DFT results

When C (Fd-3m) is measured, the highest zone-centre phonon is 1332 cm⁻¹ (diamond, single crystal, Raman). With DFT (r2SCAN), we obtain for carbon (Fd-3m) (remark: without LO-TO splitting) a highest optical phonon frequency at Γ of 1323 cm^-1.
With PET-OMat-S (machine-learned potential), we obtain for Ga2 Na2 Se3 Te1 (C2) a V/N of 29 Å³ per atom.
With DFT-PBEsol, we obtain for K2NiF4-type Sr2VO4 (+2% biaxial strain parallel to (001)) a magnetization M of 0.1 μB/atom.
With TPSS, we obtain for half-Heusler TiPtGe (F-43m) (+3% biaxial strain parallel to (110)) a V/N of 18 Å³ per atom.